## slab model of the orthorhombic Pca21 ZrO₂ (110) surface (free-standing, 8 cation layers), polar c axis, coverage of 4 H₂O per 37 Å² on each face
r2SCAN+rVV10 results
remark: not checked against measurements
surface stress along the cell's 5.08 Å edge (positive if tensile): -0.39 N/m
surface stress perpendicular to the cell's 5.08 Å edge (positive if tensile): -0.14 N/m
magnitude of the shear surface stress along the cell's 5.08 Å edge: 0.00 N/m